Computed values

At the HSE06 hybrid DFT level, PrB2O4Cl (space group P-1) (remark: without spin-orbit coupling) shows a hole Fermi surface complexity factor (HSE06) of 4.1, a minimum effective mass of holes over all directions at the HSE06 level of 0.96 m0, a HSE06 minimum direct VB1–VB2 splitting near the VBM of 0.39 eV, an assured p-type complexity factor at the HSE06 level of 3.7 and an assured hole density-of-states effective mass (HSE06) of 5.46 m0.
According to a learned potential, on slabs that it relaxed and DFT didn't, trigonal Gd$_{3}$N$_{2}$S (space group P$\bar{3}$m1, no. 164) (face: (0 0 1)) has a Wulff-averaged surface energy from slabs optimized by a machine learning interatomic potential without DFT relaxation of 1.11 J/m², an area fraction of the dominant facet family in the Wulff shape (MLIP-relaxed slabs, no DFT relaxation) of 97 %, a Wulff shape flatness (MLIP-relaxed slabs, no DFT relaxation) of 1, a Wulff shape elongation (MLIP-relaxed slabs, no DFT relaxation) of 1.03, a sphericity Ψ of the Wulff construction from slabs optimized with a machine-learned interatomic potential and not with DFT of 0.81 and an A({001})/A$_{total}$ in the Wulff construction (slabs relaxed by MLIP only, not DFT) of 0.00 %.